Simulation summary

| formula | symmetry | system | lab value | theory | remark | EA [eV] |
|---|---|---|---|---|---|---|
| Al2TeSe | - | neutral vacancy on the tellurium sublattice in a sheet, calculated in a cell of 36 atoms | - | HSE06@PBE | doubtful | 3.83 |
| alpha-GeTe | R3m | (11-20) slab, 12.7 Å thick film | GeTe (R3m): electron affinity 4.2 eV (2e+20 carriers per cm³, from Al-Al2O3-GeTe junction, tunnelling) | DFT-PBE | - | 4.09 |
| rock-salt CsCl | Fm-3m | (110) slab, 12.5 Å thick film | - | HSE06+D3(BJ) | - | 1.12 |
| diamond cubic Si | Fd-3m | (111) surface, 6.3 Å film, hydrogen-capped | - | PW91 | - | 3.55 |
| Al2BiLaO6 | I-42m | (100) slab, 5.4 Å thick film | - | DFT (LDA) | - | 2.21 |
| Al3Ga2P4As | R3m | (11-20) slab, 5.8 Å thick film | - | vdW-DF-C09 | - | 5.03 |
| ZnSe | - | film with its surfaces parallel to the (110) planes, approx. thickness 12 Å, S instead of the outermost Se | - | DFT-PBE | - | 4.15 |
| Mo2TeS3 | Cm | freestanding sheet, 1L | - | DFT (LDA) | doubtful | 3.69 |
| Al5P4As | I-4 | (100) slab, 17.4 Å thick film | - | SCAN | - | 4.65 |
| SiH | P-3m1 | freestanding sheet, 4-layer slab | - | DFT (LDA) | - | 3.38 |
| Ba2CdAs2 | Cmc21 | (100) surface, 4.6 Å film | - | DFT-PBE | - | 1.41 |
| Pb4SSe2Te | C2/m | (100) surface, 21.3 Å film | - | DFT-PBE | - | 4.46 |
| wurtzite GaSb | P63mc | (10-10) surface, 11.4 Å film | GaSb (zinc blende, F-43m): electron affinity 4.06 eV | DFT-PBE | - | 4.08 |
| CuPt-ordered GaInSb2 | - | (11-20) slab, 8.9 Å thick film | - | optB86b-vdW | - | 4.10 |
| sinoite (Si2N2O) | - | (010) slab, 11.0 Å thick film | - | r2SCAN+rVV10 | - | 3.13 |
| Al2SeS | R3m | freestanding sheet, 4-layer slab | - | PBEsol+D3 | doubtful | 4.27 |